TiNiSi$_{4}$ (R$\bar{3}$m); LDA (VWN); mean density of states in a window of roughly ±0.2 eV centred on E$_{F}$: 0.359 states/eV per atom
V$_{5}$Ge (Cmmm), at a pressure of 15 GPa; r2SCAN+D3(BJ)-ATM; mean density of states in a window of roughly ±0.2 eV centred on E$_{F}$: 0.771 states/eV per atom
SmIrPt (Imma), at the lattice parameters of LaIrPt; HSE06; mean density of states in a window of roughly ±0.2 eV centred on E$_{F}$: 0.950 states/eV per atom; degree of spin polarisation around E$_{F}$: 50.49 %; maximum local spin moment: 5.310 μ_B
L21 MnPd$_{2}$In; r2SCAN+SOC; mean density of states in a window of roughly ±0.2 eV centred on E$_{F}$: 0.417 states/eV per atom; maximum local spin moment: 4.186 μ_B; maximum absolute site-resolved orbital moment m$_{orb}$: 0.008 μ_B [experiment: ordered moment = 4.3 μB (cubic, for Mn, 4.2 K)]
AuAg$_{2}$In (Pmmm); HSE06; mean density of states in a window of roughly ±0.2 eV centred on E$_{F}$: 0.243 states/eV per atom; average Fermi velocity: 14.00 10⁵ m/s
NbCo3Al2 (P4/mmm), at 10 GPa; HSE06; mean density of states in a window of roughly ±0.2 eV centred on E$_{F}$: 0.300 states/eV per atom
AuSb (P2$_{1}$/m); MS0; mean density of states in a window of roughly ±0.2 eV centred on E$_{F}$: 0.406 states/eV per atom; average Fermi velocity: 11.05 10⁵ m/s
CaCuP (P6$_{3}$/mmc); MS0; mean density of states in a window of roughly ±0.2 eV centred on E$_{F}$: 0.093 states/eV per atom
V4S3O3 (C2); PBEsol; mean density of states in a window of roughly ±0.2 eV centred on E$_{F}$: 0.736 states/eV per atom; degree of spin polarisation around E$_{F}$: 88.44 %
Nb$_{6}$PtSn (Pm$\bar{3}$); OFR2; mean density of states in a window of roughly ±0.2 eV centred on E$_{F}$: 1.454 states/eV per atom
D019 MoIr$_{3}$; LDA; mean density of states in a window of roughly ±0.2 eV centred on E$_{F}$: 0.571 states/eV per atom
HfIrCoAl (F-43m); HSE06; mean density of states in a window of roughly ±0.2 eV centred on E$_{F}$: 0.196 states/eV per atom; degree of spin polarisation around E$_{F}$: 99.99 %; Voigt–Reuss–Hill shear modulus: 96.50 GPa; Young's modulus (Voigt–Reuss–Hill average): 247.3 GPa; stiffness matrix element C11: 282.9 GPa; stiffness matrix element C12: 141.5 GPa
HfNb2RuN4 (P3m1); r²SCAN; mean density of states in a window of roughly ±0.2 eV centred on E$_{F}$: 0.268 states/eV per atom
CuAl$_{3}$ (Pm$\bar{3}$n); SCAN; mean density of states in a window of roughly ±0.2 eV centred on E$_{F}$: 0.378 states/eV per atom
CuRh$_{2}$Pt (I4/mmm), at the lattice parameters of IrRh$_{2}$Pt; AM05; mean density of states in a window of roughly ±0.2 eV centred on E$_{F}$: 1.117 states/eV per atom; average Fermi velocity: 2.656 10⁵ m/s
Hf2WAl3 (R-3m); r²SCAN; mean density of states in a window of roughly ±0.2 eV centred on E$_{F}$: 0.573 states/eV per atom